Calculated properties

Within optB88-vdW//r2SCAN+rVV10, an inhibitor layer of aniline (bound by aniline → C6H6N* + ½ H2) on bare Co(0001) (1.47 nm² cell) (remark: r2SCAN+rVV10 missed its lab check on layers' densities and losses) is found to have a saturation coverage (until sites run out or further molecules gain over 1.2 eV less than the first) of 2.7 molecules per nm².

the gas-phase reaction WH2Cp2 → WCp2 + H2 was studied in RPBE//PBE0-D3(BJ) (remark: not checked against measurements), where its reaction enthalpy at 298 K equals 148.6 kJ/mol.

Within r2SCAN+rVV10, free-standing monolayer BiOCl (remark: such values missed their lab check) is found to have a valence band maximum relative to the vacuum level of -7.71 eV.

Ce-doped tetragonal ZrO2 (P42/nmc) with 6.25% of the cation sites substituted (polar-phase (001) in-plane lattice, ε∥ = +1%, this phase in its lowest-energy epitaxial orientation, single quasirandom Zr30Ce2O64 supercell) was studied in r2SCAN+rVV10, where its mean Born effective charge of Ce equals 5.43 e, its mean Born effective charge of Zr equals 5.44 e and its mean Born effective charge of O equals -2.72 e.

Within HSE06 + transition-state theory with a kT/h prefactor, a Si dangling bond (backed by three Si, a centre of the Pb family) near the interface of HfO2/SiO2/Si(110) (0.9 Å into the Si from interface 1, the upper (110) face of Si against SiO2, total charge 0, reaction: Si• + H2 → Si-H + H) (remark: one path at one site in one model; the released atom ends up bonded, not free; this method missed its lab check) is found to have a log10 of the zero-point-corrected forward rate per second (at 125 °C) of -2.4, a log10 of the zero-point-corrected forward rate per second (at 400 °C) of 4.1, a log10 of the zero-point-corrected reverse rate per second (at 125 °C) of 2.8 and a log10 of the zero-point-corrected reverse rate per second (at 400 °C) of 7.2.

An O atom (bonded to C, and to 3 Ru of the surface) of intact adsorbed acetone on pristine Ru(0001) (at a coverage of 0.99/nm²) was studied in RPBE ΔSCF on r2SCAN+rVV10 geometries, where its core-level O 1s binding energy (from the Fermi level, calibrated to one measured line) equals 531.57 eV.

Within DD-RSH-CAM, a vanadium dopant on a Be site in wurtzite beryllium oxide [P6_3mc, #186] (remark: less sure for a partly filled d or f shell; the host's gap may be too wide; this method missed its lab check) is found to have a transition level above valence band (0/-1) of 9.27 eV and a transition level below conduction band (0/-1) of 2.40 eV.

3C-SiC (F-43m) with Ga on 6.25% of the Si sites (3.0×10²¹ cm⁻³) (periodic array of neutral dopants, at the undoped r2SCAN lattice, no spin-orbit coupling) was studied in TASK on r2SCAN geometries (remark: not checked against measurements), where its dopant scattering potential for holes (rms matrix element times cell volume, between states 1.02 Å⁻¹ apart and 0.17 eV from the band edge) equals 57 eV Å³.

Within rev-vdW-DF2, the reaction CCHCHCCCH2CC* + O* → CCHCHCCCHCC* + OH* on Ir(211) (remark: not checked against measurements) is found to have a reaction energy (each species adsorbed separately) of 0.30 eV.

Within r2SCAN+rVV10, polar orthorhombic (space group No. 29) Hf0.5Zr0.5O2 co-substituted with Al (6.25% of cation sites) and Sc (6.25% of cation sites) plus compensating O-site vacancies (3.12% of O sites) (σ = 0, Hf14Zr14Al2Sc2O62 SQS (one configuration), lowest path found for P reversal of 32 f.u., no constraint on the path) (remark: a more distorted form of the stress-free polar phase is lower) is found to have a volume per cation site (at the transition state) of 33.18 Å³ and a calculated band gap (at the transition state) of 3.93 eV.

the Si(OH)⁺ + OH + 2e⁻ channel in electron ionization of gas-phase Si(OH)2 was studied in PBE0-D3(BJ)//ωB97X-D3(BJ) (remark: not checked against measurements), where its thermochemical threshold energy at 0 K equals 11.95 eV.

polar orthorhombic (Pca21) Hf0.75Zr0.25O2 with Ba on 3.12% of the cation sites and compensating vacancies on 1.56% of the O sites (stress-free, one quasi-random Hf23Zr8BaO63 cell, single domain, axis 1 the long one and 3 along the polarization as counted from fluorite) was studied in DFT (PBEsol) (remark: not checked against measurements), where its elastic constant C44 equals 86 GPa, its elastic constant C55 equals 83 GPa and its elastic constant C66 equals 116 GPa.

Within DFT-LDA, a rutile cell of 8 TiO2 formula units with 1 O replaced with N and 1 H inserted interstitially (most stable ordering identified (Cm), optimized at zero stress, undistorted rutile axes labeled so that a ≤ b) (remark: the same calculation in PBEsol on the r2SCAN+rVV10 structure missed its lab check) is found to have an optical permittivity along a of 7.55, an optical permittivity along b of 7.67 and an optical permittivity along c of 8.87.

Within transition-state theory on HSE06-D3(BJ)//r2SCAN+rVV10, the reaction AsH3 → AsH2* + H* on a-HfO2 with a surface OH coverage of 6.7 per nm² (at a gas pressure of 10 Pa, in a 1.19 nm² simulation cell) (remark: r2SCAN+rVV10 missed its lab check on sticking probabilities; one patch of a glass that a learned potential made; with estimated vibrations) is found to have a log10 of the rate constant of the reaction from the adsorbed state in s⁻¹ (250 °C) of -7.0.

Within r2SCAN meta-GGA, S at the coherent interface of Ir(111) with Ru(0001) (one solute atom per 0.77 nm², matched at 1:1 surface cells, rotated by 0°, Ru strained by 0.5% and 0.5%) (remark: this method missed its lab check; an idealized interface, with no sites tried inside the Ru; the conductor would break within itself first) is found to have a Rice-Wang change in the work of separation per solute atom (negative if embrittling) (solute on the Ru fracture surface) of -5.13 eV and a change in the work of separation per area (solute on the Ru fracture surface) of -1.07 J/m².

Within ωB97X-D3(BJ), gaseous SiF3(OAc)⁺ (doublet, cation of: (acetato)trifluorosilane) is found to have a largest F-Si-O angle of 148 degrees and a O-Si-O angle of 45 degrees.

Within r2SCAN+rVV10, a free-standing slab model of the anatase (I41/amd) TiO2 (101) surface containing 4 cation layers (2×1 cell, with 1 × (O replaced by 2 F) on each face per 39 Å² cell) (remark: the same calculation in HSE06 missed its lab check; the k-mesh can miss a band edge) is found to have an ionisation energy (from the bulk band edge, mean of both faces) of 8.78 eV.

Within DFT (PBEsol), the band of the rock of CH3 bonded to Si (mixed with the wag of SiH2 bonded to C and Si; the higher in wavenumber of 2 such; 2 modes per cell) at the reacting site after the step SiH3CH3(g) → SiH2CH3* + H* (at two bonded surface atoms (bare Si and bare Si)) on otherwise H-saturated Si(110) surface (cell area 1.3 nm²) (remark: not checked against measurements; the product may have lower forms) is found to have an infrared intensity (per cell, field normal to the surface) of 84 km/mol.

Tin as a solute on the (110) face of molybdenum [Im-3m, #229] (substitutional Sn on a step-edge Mo site of unreconstructed vicinal (5 4 -1), 11.5 Å wide terraces, one Sn every 8.1 Å along the [1-11] step direction) was studied in DFT (PBEsol) (remark: converged only to about 0.04 eV), where its change in the work function from the clean surface's equals 0.03 eV.

the gas-phase reaction La(OEt)3 → La(OH)(OEt)2 + C2H4 was studied in transition-state theory on r2SCAN-D4//PBE0-D3(BJ) (remark: not checked against measurements), where its log10 of the high-pressure rate constant in s⁻¹ (200 °C) equals -15.8, its log10 of the high-pressure rate constant in s⁻¹ (300 °C) equals -10.6 and its log10 of the high-pressure rate constant in s⁻¹ (400 °C) equals -7.0.

Within scalar-relativistic CCSD(T), a free pair of neutral helium and neon atoms (lowest-energy state found, with respect to the isolated atoms) (remark: the same calculation in r2SCAN missed its lab check on noble gases' repulsion below 80 eV) is found to have an interaction energy (2 Å apart) of 0.123 eV, an interaction energy (2.2 Å apart) of 0.045 eV and an interaction energy (2.4 Å apart) of 0.015 eV.

Within CCSD(T)//ωB97X-D3(BJ), the dipolar dissociation (DD) channel e⁻ + SiH(OH)3 → [OH]⁻ + [SiH(OH)2]⁺ + e⁻ (gas phase) (remark: not checked against measurements) is found to have a thermochemical threshold energy at 0 K of 10.88 eV.

A C_i center in alpha-quartz silica [P3_221, #154] (total magnetization (μB): 1 for q = -1, 0 for q = -2) was studied in HISS, where its mass-weighted displacement ΔQ between the charge states (-1/-2) equals 1.87 amu^½ Å and its largest displacement of an atom between the charge states (-1/-2) equals 0.18 Å.

the product complex of the gas-phase ligand exchange Ru(Me-amd)2(CO)2 + Al(CH3)3 → Ru(Me-amd)(CH3)(CO)2 + Al(Me-amd)(CH3)2 (singlet; Me-amd: N,N'-dimethylacetamidinate) was studied in PW6B95-D3(BJ)//ωB97X-D3(BJ) (remark: not checked against measurements), where its enthalpy at 298 K relative to the separated reactants equals -178.5 kJ/mol.